First-principles data

Calculations on PuCoBC (P4/nmm) with r2SCAN yield a states at the Fermi level of 0.70 per eV per atom.
With r2SCAN+rVV10, we obtain for RbSeH (No. 11) a hole mass (at 19° from [101]) of 1.6 m_e, a hole mass (at 5° from [10−1]) of 1.6 m_e and a hole mass (along b) of 1.8 m_e.
Calculations on Ni3Cu4Zn (No. 12) with r2SCAN yield an elastic constant (C11) of 320 GPa, an elastic constant (C12) of 115 GPa, an elastic constant (C13) of 103 GPa, an elastic constant (C22) of 287 GPa, an elastic constant (C23) of 130 GPa and an elastic constant (C33) of 306 GPa.
Calculations on Rb3In3RuO8 (No. 166) with r2SCAN yield a largest spin moment within a sphere of 1.26 μB.
Calculations on Cs3NbSe4 (No. 62) with r2SCAN+rVV10 yield a hole mass (along a) of 3.8 m_e, a hole mass (along b) of 5.3 m_e and a hole mass (along c) of 14 m_e.
Calculations on MgHf2ZrN (No. 123) with r2SCAN yield a plasma frequency of 3.89 eV, a rms Fermi velocity of 4.22 ×10⁵ m/s, a resistivity times mean free path of 14.5 ×10⁻¹⁶ Ω m², a lowest plasma frequency of 3.69 eV, a highest plasma frequency of 4.27 eV and a resistivity times mean free path along best axis of 12.2 ×10⁻¹⁶ Ω m².
Calculations on KIn2PuI6 (No. 146) with r2SCAN+rVV10 yield a volume of 45 Å³ per atom.
Calculations on Pd7As2Se2 (C2/m) with r2SCAN yield a unscreened plasma energy of free electrons of 3.45 eV, a least unscreened plasma energy over polarisations of 3.01 eV, a lowest plasmon of 18.12 eV, a plasmonic quality −ε1/ε2 at 633 nm of 0.24, a sunlight absorbed by an opaque piece of 42 % and a daylight through a 10 nm film of 30 %.
With r2SCAN+rVV10, we obtain for C6H4F2O (No. 19) a mean Bader charge (C) of 0.27 e, a mean Bader charge (H) of 0.23 e, a mean Bader charge (O) of -1.21 e and a mean Bader charge (F) of -0.69 e.
With r2SCAN, we obtain for Y2Ir3Si5 (Ibam) an absorption of a small sphere in water (400 to 700 nm) of 14 μm²/μm³ and an absorption of a small sphere in water (700 to 1350 nm) of 7.1 μm²/μm³.
Calculations on Sr2LaUS6 (No. 14) with r2SCAN+rVV10 yield an electron mass (along b) of 4.0 m_e and an electron mass (at 20° from the normal to the bc plane) of 6.3 m_e.
Calculations on Cs2ZnZrS4 (Fddd) with HSE06 yield a theoretical band gap of 4.1 eV.